Calculated properties

Q: What does ωB97X-D3(BJ) give for gaseous W(CO)5(NH3)⁺ (doublet, cation of: amminepentacarbonyltungsten)?
A: The minimum W–C distance between central atom and ligand is 2.058 angstrom, the longest W–C distance from the central atom to a ligand is 2.097 angstrom, the r(W-N) is 2.293 angstrom, the min ∠C-W-C is 84 degrees, the ∠(C–W–C)_max is 179 degrees and the minimum C-W-N angle is 90 degrees.

Task: estimate the ωB97X-D3(BJ) result for gaseous W(CO)4(N2)⁻ (doublet, anion of: tetracarbonyl(dinitrogen)tungsten).
Answer: minimum W–C distance between central atom and ligand 1.940 angstrom, longest W–C distance from the central atom to a ligand 2.034 angstrom, W(center)–N(ligand) distance 2.109 angstrom, min ∠C-W-C 88 degrees, ∠(C–W–C)_max 169 degrees and minimum C-W-N angle 91 degrees